Calculated properties

copper zinc germanium selenide (001) (I-42m) covered by cesium sulfide (001) (Pnma); r2SCAN+rVV10; work of separation 0.660 J/m²; shortest distance across 2.18 Å; interface dipole -2.28 eV
InGaSb2(001) (P-4m2) [zincblende (100)] covered by yttrium monoselenide (100) (Fm-3m); r2SCAN+rVV10 (remark: this method failed a lab check: work of separation); work of separation 0.973 J/m²
P42/m La2Pd2O5(110) on P63/mmc WSe2(0001), fit 2; r2SCAN+rVV10; work of separation 0.600 J/m²; shortest distance across 2.86 Å; interface dipole -0.761 eV
indium nitride (0001)A (P63mc) covered by pentatitanium trisilicide (0001) (P63/mcm); r2SCAN+rVV10 (remark: this method failed a lab check: work of separation); work of separation 4.22 J/m²
HgCdTe2(112) (P-4m2) [zincblende (110)] covered by ytterbium(110) (Fm-3m), fit 2; r2SCAN+rVV10 (remark: this method failed a lab check: work of separation); work of separation 2.16 J/m²
molybdenum disulfide (0001) (P63/mmc) covered by lead iodide (0001) (P63mc) [4H polytype]; r2SCAN+rVV10; work of separation 0.207 J/m²; shortest distance across 3.68 Å; interface dipole -0.0712 eV
barium stannate (110) (Pm-3m) covered by PtGeSe(010) (Pca21), fit 4; r2SCAN+rVV10; work of separation 0.851 J/m²; shortest distance across 2.17 Å; interface dipole 0.646 eV
lead(001)–baddeleyite-type zirconia(001) interface; r2SCAN+rVV10 (remark: this method failed a lab check: a work of adhesion's change between two substrates); work of separation 0.440 J/m²; work of adhesion (at most twice the metal's surface energy) 0.437 J/m²; contact angle 93.6 degrees
strontium titanate (110) (Pm-3m) covered by RbNdO2(10-14) (R-3m); r2SCAN+rVV10; work of separation 0.627 J/m²; shortest distance across 2.47 Å; interface dipole -1.54 eV
SrTl(110) (Pm-3m) covered by Nb2Se3(10-1) (P21/m); r2SCAN+rVV10; work of separation 1.14 J/m²; shortest distance across 2.97 Å; contact potential 1.61 eV
GeAsSe(001) (Pnna) covered by silver(111) (Fm-3m), fit 2; r2SCAN+rVV10 (remark: this method failed a lab check: work of separation); work of separation 0.637 J/m²
cadmium selenide (110) (F-43m) covered by silver indium selenide (110) (I-42d); r2SCAN+rVV10; work of separation 0.888 J/m²; shortest distance across 2.61 Å; interface dipole 0.109 eV